DFT results

Ti3SiC2 on CdS(0001) was studied in r2SCAN with HSE06 band edges (remark: this method failed a lab check: a barrier's change between two contacts on one III–V crystal; this method failed a lab check: a barrier's change between two nitrides or other such compounds on Si or Ge), where its electron barrier equals 0.10 eV and its hole barrier equals 2.06 eV.

Within r2SCAN with HSE06 band edges, a ZrSi/SiGe(110) Schottky junction is found to have an electron barrier of 0.53 eV and a hole barrier of 0.50 eV.

Hf<sub>3</sub>Te<sub>2</sub>(001) on an Ag<sub>2</sub>BaS<sub>2</sub>(0001) substrate was studied in r2SCAN+rVV10 with HSE06 band edges (remark: this method failed a lab check: a barrier's change between two metals on one substrate), where its electron barrier equals 1.01 eV and its hole barrier equals 0.98 eV.

Within r2SCAN+rVV10 with HSE06 band edges, W(110) on Nb2O5(111) (B-type pentoxide structure) is found to have an electron barrier of 0.42 eV.

a ZrAl<sub>3</sub>/ZnO(0001) Schottky junction was studied in r2SCAN with HSE06 band edges (remark: this method failed its lab check), where its electron barrier equals 0.07 eV and its hole barrier equals 2.43 eV.

a C<sub>49</sub>-TiSi<sub>2</sub>/ZnTe(110) Schottky junction was studied in r2SCAN with HSE06 band edges (remark: this method failed a lab check: a barrier's change between two contacts on one III–V crystal; this method failed a lab check: a barrier's change between two nitrides or other such compounds on Si or Ge), where its electron barrier equals 1.17 eV and its hole barrier equals 0.79 eV.

Se in place of As at the interface of Pd(001) on GaAs(001) (1.56×10¹⁴ per cm²) was studied in DFT-r2SCAN (remark: a lone dopant may differ; an idealized interface; this method failed its lab check on Si and Ge), where its electron barrier equals 0.39 eV and its hole barrier equals 0.57 eV.

an ErAu/Si(110) Schottky junction was studied in r2SCAN with HSE06 band edges (remark: this method failed its lab check; 4f levels left out), where its electron barrier equals 0.51 eV and its hole barrier equals 0.61 eV.

Within r2SCAN with HSE06 band edges, a LuSi/Si(111) Schottky junction, with segregated Ge (remark: this method failed its lab check) is found to have an electron barrier of 0.41 eV and a hole barrier of 0.70 eV.

Within r2SCAN+rVV10 with HSE06 band edges, Rh<sub>2</sub>P(100) on a CaHI(001) substrate (remark: this method failed a lab check: a barrier's change between two metals on one substrate) is found to have an electron barrier of 1.07 eV and a hole barrier of 2.84 eV.

a Nb<sub>2</sub>Se<sub>3</sub>/GaN(10-10) Schottky junction was studied in r2SCAN with HSE06 band edges (remark: this method failed its lab check), where its electron barrier equals 1.11 eV and its hole barrier equals 2.04 eV.

Cu(100) on a FeP<sub>2</sub>(101) substrate was studied in r2SCAN+rVV10 with HSE06 band edges (remark: this method failed a lab check: a barrier's change between two metals on one substrate), where its electron barrier equals 0.88 eV and its hole barrier equals 0.74 eV.

P-6m2 WN(0001) on Pnma MgB4(100) was studied in r2SCAN+rVV10 with HSE06 band edges (remark: this method failed a lab check: a barrier's change between two metals on one substrate), where its electron barrier equals 1.02 eV and its hole barrier equals -0.35 eV.

Pd2Si on ZnTe(110) was studied in r2SCAN with HSE06 band edges (remark: this method failed a lab check: a barrier's change between two contacts on one III–V crystal; this method failed a lab check: a barrier's change between two nitrides or other such compounds on Si or Ge), where its electron barrier equals 1.17 eV and its hole barrier equals 0.79 eV.

Pm-3m RuAl(110) on Ia-3 Y2O3(110) was studied in r2SCAN+rVV10 with HSE06 band edges (remark: this method failed a lab check: a barrier's change between two metals on one substrate), where its electron barrier equals 2.16 eV and its hole barrier equals 3.52 eV.

Within r2SCAN with HSE06 band edges, a Mo/BAs(110) Schottky junction (remark: this method failed a lab check: a barrier's change between two contacts on one III–V crystal; this method failed a lab check: a barrier's change between two nitrides or other such compounds on Si or Ge) is found to have an electron barrier of 1.37 eV and a hole barrier of 0.40 eV.